Task: estimate the r²SCAN on r²SCAN+rVV10 geometries result for a Cl atom (bonded to Al of the surface; accepting an H bond from O) of reacted HCl (split into Cl (on Al) and H (on O)) on clean (11̄02) face of Al₂O₃ in the alpha phase (adsorbed at a surface density of 0.82 × 10¹⁴ per cm²) (remark: other products may be lower).
Answer: ground-state QTAIM charge of Cl -0.81 e, Bader charge of Cl with the core hole (hole charge included) 0.02 e and change in adsorbate Bader electron population from the ground state to the core-hole state (overestimates electron transfer) 0.17